{"compound": "Co2HfGa", "space_group": "Fm-3m", "system": "interstitial H", "method": "r2SCAN meta-GGA", "H–host binding energy for a single guest atom [eV]": -0.45, "ΔV on adding one H atom [Å³]": 3.6, "net cell magnetic moment change ΔM for one added H atom [μB]": 0.03}
{"compound": "tetragonal YCuCl4", "space_group": "I41/a", "method": "r2SCAN meta-GGA", "V/N [A^3/atom]": 22}
{"compound": "hexagonal CdSe", "experiment": "formation enthalpy -144.8 kJ/mol", "method": "r2SCAN meta-GGA", "E_form [eV atom⁻¹]": -0.8}
{"compound": "Al3GaAs4 (thickness 1 um, dopant conc. 1E+15 cm-3)", "method": "golden-rule ionisation rates on PBE orbitals with energies matched to HSE06", "electron ionisation threshold energy [eV]": 3.50}
{"compound": "triclinic Li5Pb2Cl13", "space_group": "P-1", "method": "r2SCAN+rVV10", "magnetization M [Bohr magnetons per atom]": 0.0}
{"compound": "Ni2ZrGa", "space_group": "P63/mmc", "system": "(10-10) surface, no spin", "method": "r2SCAN meta-GGA", "work function φ [eV]": 4.1}
{"compound": "monoclinic MoS3", "space_group": "P21/m", "method": "r2SCAN+rVV10", "largest atom-resolved magnetic moment [μB]": 1.11, "magnetization [T]": 0.00, "energy change from FM to the most stable non-FM ordering [meV per magnetic atom]": -104}
{"compound": "trigonal LiGaP2S6", "space_group": "P312", "method": "HSE06 hybrid DFT", "calculated direct gap E_g^dir [eV]": 2.77}